First-principles data

In₃Lu₃SeTe₅ [Cm, monoclinic]
functional: r²SCAN
V/N: 32.5 Å³ per atom

Al₂LaPd₄ [I4/mmm, tetragonal]
functional: PET-OMat-S (machine-learned potential)
V/N: 17.6 Å³ per atom

Hf2FeCo6 [C2/m]
functional: r²SCAN
V/N: 12.9 Å³ per atom

AgMo₅ [C2/m, monoclinic]
functional: EAM (force field)
V/N: 16.1 Å³ per atom

In₂MoO₈W [P-1, triclinic]
functional: SevenNet-0 (machine-learned potential)
V/N: 12.7 Å³ per atom

BaIn₄LaSr₂ [I4/mmm, tetragonal]
functional: SevenNet-0 (machine-learned potential)
V/N: 34.3 Å³ per atom

AlGa₂Ta [I4/mmm, tetragonal]
functional: PET-OMAD-S (machine-learned potential)
V/N: 15.3 Å³ per atom

HfTiPt3 [Cmcm]
functional: r²SCAN
V/N: 16.7 Å³ per atom

CN₂Nb₃ [P2₁, monoclinic]
functional: r2SCAN+D3(BJ)
V/N: 10.7 Å³ per atom

Ba₂CoN₂ [I4/mmm, tetragonal]
functional: PBEsol
V/N: 20.4 Å³ per atom

SbSe₂ [R-3m, rhombohedral]
functional: LDA
remark: doubtful: it relaxed to a cell whose proportions differ from the given one's by over 8%
V/N: 24.8 Å³ per atom

Bi3Te4 [C2/m]
functional: r2SCAN+D3(BJ)
V/N: 34.4 Å³ per atom

Sn2CdPb2SeTe4 [Amm2]
functional: r²SCAN
V/N: 31.8 Å³ per atom

Ba₃IrO₆ [C2/m, monoclinic]
functional: MACE-MPA-0 (machine-learned potential)
V/N: 17.5 Å³ per atom

Hf3Zr3GeSi2 [P-62m]
functional: r²SCAN
V/N: 19.6 Å³ per atom

Sc4CuAg3O8 [Imm2]
functional: r²SCAN
V/N: 13.6 Å³ per atom

Fe₅NiPd₃Pt [P4mm, tetragonal]
functional: r²SCAN
V/N: 13.3 Å³ per atom

L12 Fe3Ni [Pm-3m]
functional: SevenNet-l3i5 (machine-learned potential)
V/N: 11.6 Å³ per atom

Zn5S2SeTe2 [Cm]
functional: PET-MAD-S 1.6 (machine-learned potential)
V/N: 23.5 Å³ per atom

Rb2OsO4 [I-42m]
functional: MACE-MPA-0 (machine-learned potential)
remark: doubtful: it relaxed to a cell whose proportions differ from the given one's by over 8%
V/N: 26.0 Å³ per atom

Ag₃AuSb₄Sn₄ [P-43m, cubic]
functional: AM05
V/N: 25.5 Å³ per atom

MgHg2Te3 [Cmc21]
functional: HSE06
V/N: 34.8 Å³ per atom

ordered MoSe₁.₅Te₀.₅ [P2/m, monoclinic]
functional: rev-vdW-DF2
V/N: 21.8 Å³ per atom

MnPbSnZr₆ [P-6, hexagonal]
functional: HSE06
V/N: 21.7 Å³ per atom